Calculated properties

TiIrRhSn [I-4m2] was studied in r²SCAN, where its density of states within about 0.4 eV of the Fermi energy equals 0.451 states/eV per atom, its maximum phonon frequency at Γ (simulation cell) equals 304.0 cm-1 and its mixing enthalpy with respect to I4/mmm TiRh₂Sn and I4/mmm TiIr₂Sn equals -10.09 meV/atom.